Computed values

monoclinic Zn₂Sr₂As₃ (space group C2/m, No. 12), n-type carriers by r2SCAN + spin-orbit coupling (remark: The undoped crystal's own electrons and holes change the coefficient by 10 μV/K or more up to 10¹⁹ per cm³ at 600 K and up to 10²⁰ at 900 K, and the second set's often at heavier doping and lower temperature too. Those values hang on the gap, and on giving electrons and holes the same relaxation time. r2SCAN usually makes a gap too narrow. HSE06 gives these bands a gap of 0.65 eV) => thermoelectric power at 300 K and a carrier density of 1e+21 cm⁻³ -6 uV/K
orthorhombic Sr2Si (space group Pnma), electrons by r2SCAN + spin-orbit coupling (remark: The undoped crystal's own electrons and holes change the coefficient by 10 μV/K or more up to 10¹⁹ per cm³ at 900 K, and the second set's often at heavier doping and lower temperature too. Those values hang on the gap, and on giving electrons and holes the same relaxation time. r2SCAN usually makes a gap too narrow) => thermoelectric power at 300 K and a carrier density of 1e+21 cm⁻³ -36 uV/K
51R-silicon carbide, n-type carriers by HSE06 + spin-orbit coupling => thermoelectric power at 300 K and a carrier density of 1e+18 cm⁻³ -520 uV/K, thermoelectric power at 300 K and a carrier density of 1e+19 cm⁻³ -324 uV/K, thermoelectric power at 300 K and a carrier density of 1e+20 cm⁻³ -146 uV/K, thermoelectric power at 300 K and a carrier density of 1e+21 cm⁻³ -38 uV/K
Rb2B12H12 (space group Fm-3), holes by HSE06 + spin-orbit coupling (remark: The holes are so heavy that they may hop rather than move in bands, which the calculation assumes) => thermoelectric power at 300 K and a carrier density of 1e+18 cm⁻³ 872 uV/K, thermoelectric power at 300 K and a carrier density of 1e+19 cm⁻³ 673 uV/K, thermoelectric power at 300 K and a carrier density of 1e+20 cm⁻³ 475 uV/K, thermoelectric power at 300 K and a carrier density of 1e+21 cm⁻³ 274 uV/K
tetragonal AgBSe₂ (space group I-42d, No. 122), n-type carriers by HSE06 + spin-orbit coupling => thermoelectric power at 300 K and a carrier density of 1e+18 cm⁻³ -368 uV/K, thermoelectric power at 300 K and a carrier density of 1e+19 cm⁻³ -184 uV/K, thermoelectric power at 300 K and a carrier density of 1e+20 cm⁻³ -66 uV/K
monoclinic Bi₁₀O₂₄Se₃ (space group C2, No. 5), n-type carriers by r2SCAN + spin-orbit coupling => thermoelectric power at 300 K and a carrier density of 1e+21 cm⁻³ -16 uV/K
rocksalt lanthanum nitride, holes in the valence band by HSE06 + spin-orbit coupling => thermoelectric power at 300 K and a carrier density of 1e+18 cm⁻³ 555 uV/K, thermoelectric power at 300 K and a carrier density of 1e+19 cm⁻³ 360 uV/K, thermoelectric power at 300 K and a carrier density of 1e+20 cm⁻³ 188 uV/K, thermoelectric power at 300 K and a carrier density of 1e+21 cm⁻³ 71 uV/K
Ba3Ga2Sb4 (space group C2/m), electrons by HSE06 + spin-orbit coupling => thermoelectric power at 300 K and a carrier density of 1e+18 cm⁻³ -9 uV/K, thermoelectric power at 300 K and a carrier density of 1e+19 cm⁻³ -9 uV/K
hexagonal Sr₃Ba₃Sb₂N₂ (space group P6₃/mmc, No. 194), holes in the valence band by HSE06 + spin-orbit coupling => thermoelectric power at 300 K and a carrier density of 1e+21 cm⁻³ 29 uV/K
monoclinic GaCaBaF₇ (space group P2/c, No. 13), holes in the valence band by r2SCAN + spin-orbit coupling (remark: The holes are so heavy that they may hop rather than move in bands, which the calculation assumes) => thermoelectric power at 300 K and a carrier density of 1e+18 cm⁻³ 743 uV/K, thermoelectric power at 300 K and a carrier density of 1e+19 cm⁻³ 544 uV/K, thermoelectric power at 300 K and a carrier density of 1e+20 cm⁻³ 345 uV/K, thermoelectric power at 300 K and a carrier density of 1e+21 cm⁻³ 141 uV/K
cubic FeMnTaGe (space group F-43m, No. 216), n-type carriers by HSE06 + spin-orbit coupling => thermoelectric power at 300 K and a carrier density of 1e+18 cm⁻³ -440 uV/K, thermoelectric power at 300 K and a carrier density of 1e+19 cm⁻³ -247 uV/K, thermoelectric power at 300 K and a carrier density of 1e+20 cm⁻³ -89 uV/K, thermoelectric power at 300 K and a carrier density of 1e+21 cm⁻³ -17 uV/K
PrZn3P3 (space group P63/mmc), electrons by HSE => thermoelectric power at 300 K and a carrier density of 1e+18 cm⁻³ -508 uV/K, thermoelectric power at 300 K and a carrier density of 1e+19 cm⁻³ -312 uV/K, thermoelectric power at 300 K and a carrier density of 1e+20 cm⁻³ -140 uV/K, thermoelectric power at 300 K and a carrier density of 1e+21 cm⁻³ -40 uV/K
Ca2Pd3O8 (space group R-3m), holes by HSE06 + spin-orbit coupling (remark: The holes are so heavy that they may hop rather than move in bands, which the calculation assumes) => thermoelectric power at 300 K and a carrier density of 1e+18 cm⁻³ 800 uV/K, thermoelectric power at 300 K and a carrier density of 1e+19 cm⁻³ 602 uV/K, thermoelectric power at 300 K and a carrier density of 1e+20 cm⁻³ 404 uV/K, thermoelectric power at 300 K and a carrier density of 1e+21 cm⁻³ 211 uV/K
monoclinic PdNb₂Se₂S₄ (space group C2/m, No. 12), n-type carriers by r2SCAN + spin-orbit coupling (remark: The undoped crystal's own electrons and holes change the coefficient by 10 μV/K or more up to 10²¹ per cm³ at 300 K, up to 10²¹ at 600 K and up to 10²¹ at 900 K, and the second set's often at heavier doping and lower temperature too. Those values hang on the overlap, and on giving electrons and holes the same relaxation time. r2SCAN can close a real gap) => thermoelectric power at 300 K and a carrier density of 1e+18 cm⁻³ -6 uV/K
Ba3ZnNb2O9 (space group P-3m1), holes by HSE06 + spin-orbit coupling => thermoelectric power at 300 K and a carrier density of 1e+18 cm⁻³ 724 uV/K, thermoelectric power at 300 K and a carrier density of 1e+19 cm⁻³ 526 uV/K, thermoelectric power at 300 K and a carrier density of 1e+20 cm⁻³ 332 uV/K, thermoelectric power at 300 K and a carrier density of 1e+21 cm⁻³ 153 uV/K
BaNb2O3(PO4)2 (space group R-3c), holes by HSE06 + spin-orbit coupling (remark: The holes are so heavy that they may hop rather than move in bands, which the calculation assumes) => thermoelectric power at 300 K and a carrier density of 1e+18 cm⁻³ 702 uV/K, thermoelectric power at 300 K and a carrier density of 1e+19 cm⁻³ 504 uV/K, thermoelectric power at 300 K and a carrier density of 1e+20 cm⁻³ 313 uV/K, thermoelectric power at 300 K and a carrier density of 1e+21 cm⁻³ 156 uV/K